Compound & Symmetry & Case & Functional & Remark & Result \\
\hline
Sc2H2ClBr3 & P3m1 & - & HSE06+D3 & - & computed width of the largest electronic gap close to EF 3.783 eV; computed gap between the highest occupied and lowest unoccupied levels 3.783 eV \\
CuSbAs2 & I-42d & Sn substituting for Sb, 1 in 8 & optPBE-vdW & - & DOS near EF (about ±0.4 eV) 0.211 states/eV per atom \\
HfS & I4_1md, No. 109 & - & HSEsol & - & computed smallest valence-to-conduction band gap at the same k-point 0.414 eV \\
Ta2V2GeSi & P4mm & Sb substituting for Ge, 1 in 4 & HSE06 & doubtful: it includes the strain energy of another functional's geometry & energy of substitution 1.7 eV \\
Ca2Cu3O5 & Cmmm, No. 65 & (100) slab, 5.8 Å thin film & PBEsol & - & DOS near EF (about ±0.2 eV) 0.388 states/eV per atom \\
Sc2MnAlC & C2/m & - & MS-PBEl & - & DOS near EF (about ±0.4 eV) 0.355 states/eV per atom \\
AgNiS2 & P6_3/mmc, No. 194 & (11-20) slab, 6.6 Å thin film & PBEsol & - & computed energy gap 0.0 eV \\
Fe8Ga & I4/mmm, No. 139 & - & PBEsol & - & S-wave velocity of the polycrystalline material 3.360 km/s; elastic Debye temperature θD 500.2 K \\